DFT results

LDA run on ordered Hf₀.₃₇₅Zr₀.₆₂₅N [P6̄m2], Ti_Hf (site 2 of 2), doped with 16.7% titanium finished: a-axis length = 3.118 Å, length of lattice vector c = 21.50 Å, mean dopant–neighbour distance over the 6 closest atoms = 2.182 Å, change in cell volume per atom = -1.035 %
GGA-PBEsol run on Al₄As₂Ga₃P₅ [R3m] finished: a-axis length = 3.904 Å, length of lattice vector c = 66.87 Å